Computed values

1. monoclinic Ag2CdSiTe3S (Cm, #8): DD-RSH-CAM with spin-orbit coupling offset of the lowest direct gap above the band gap calculated with DD-RSH-CAM 0.07 eV